{"formula": "Ac2MgFeO6", "sg": "C2/m", "xc": "r2SCAN+U", "magnitude of the Fe spin magnetic moment with spin-orbit coupling [Bohr magnetons]": 3.33, "total ms (with SOC) [μB per formula unit]": 4.00}